DFT results

compound & symmetry & method & F_vib including zero-point energy at 50 K [meV/atom] & F_vib including zero-point energy at 100 K [meV/atom] & F_vib including zero-point energy at 200 K [meV/atom] & F_vib including zero-point energy at 298 K [meV/atom] & F_vib including zero-point energy at 600 K [meV/atom] & F_vib including zero-point energy at 1000 K [meV/atom] \\
\hline
Co5B16 & Pmma & r²SCAN & 101 & 101 & 97 & 89 & 34 & -89 \\
InAl3N4 & Cm & r²SCAN & 88 & 87 & 82 & 71 & 8 & -129 \\
BaCrP2O7 & P-1 & r2SCAN+U & 87 & 85 & 76 & 60 & -21 & -180 \\
MgZnTi2O6 & R3 & r²SCAN & 71 & 70 & 63 & 50 & -27 & -184 \\
Cs3Ta(O2)4 & I-42m & r²SCAN & 55 & 50 & 31 & 4 & -117 & -334 \\
InVO4 & Pnc2 & r²SCAN & 72 & 71 & 62 & 47 & -35 & -197 \\
BaSrV4N8 & P-31m & r²SCAN & 74 & 72 & 63 & 47 & -37 & -203 \\
BiInO4 & P2/c & r²SCAN & 61 & 59 & 49 & 30 & -63 & -242 \\
CaCo2Si2 & I4/mmm & r²SCAN & 50 & 48 & 39 & 20 & -78 & -265 \\
O-form P2O5 & - & r²SCAN & 106 & 104 & 97 & 84 & 17 & -122 \\
CaFeOSe & Cmc21 & r²SCAN & 42 & 39 & 23 & -3 & -122 & -338 \\
La2GaN3 & C2/c & r²SCAN & 52 & 50 & 37 & 16 & -89 & -285 \\